Computed values

amorphous SiO2 with a surface OH concentration of 4.1 × 10¹⁴ cm⁻², etch step (*O)3Si(OH) + SF4(g) → (*O)3SiF + SF3(OH)(g) (SF4 replacing OH), Si site with initial Si–O bond lengths of 1.59, 1.61, 1.64 and 1.65 Å, cell area 1.45 nm²
functional: transition-state theory on RPBE//r2SCAN+rVV10
remark: r2SCAN+rVV10 missed its lab check on barriers; one patch of a glass that a learned potential made; one site of one small amorphous model; the surface is metastable, as it has a lower form
base-10 logarithm of the forward rate per unoccupied site in s⁻¹, from the gas at 1 Torr, 25 °C: -24.9
base-10 logarithm of the forward rate per unoccupied site in s⁻¹, from the gas at 1 Torr, 250 °C: -13.9
base-10 logarithm of the forward rate per unoccupied site in s⁻¹, from the gas at 1 Torr, 600 °C: -7.8

dimer-reconstructed (100) face of Si0.5Ge0.5 with OH bound to each dimer's silicon atom and H to its germanium partner, alternating sides along the row, etch step (*Ge)2(*GeH)Si(OH) + HF(g) → (*Ge)2(*GeH)SiF + H2O(g) (HF replacing OH), fourfold-coordinated Si, initially 1.66 Å from O and 2.39/2.39/2.46 Å from its Ge neighbors, 1.66 Å bond dissociates, 1.22 nm² simulation cell
functional: transition-state theory on rev-vdW-DF2//r2SCAN+rVV10
remark: r2SCAN+rVV10 missed its lab check on barriers; one random arrangement of the alloy
log10 of the forward rate per vacant site (s⁻¹) from the gas at a reactant partial pressure of 1 Torr and 250 °C: -1.8
log10 of the forward rate per vacant site (s⁻¹) from the gas at a reactant partial pressure of 1 Torr and 600 °C: -0.2
log10 of the rate constant in s⁻¹ for passage from the adsorbed state through the TS at 25 °C: -5.0
log10 of the rate constant in s⁻¹ for passage from the adsorbed state through the TS at 250 °C: 2.4
log10 of the rate constant in s⁻¹ for passage from the adsorbed state through the TS at 600 °C: 6.3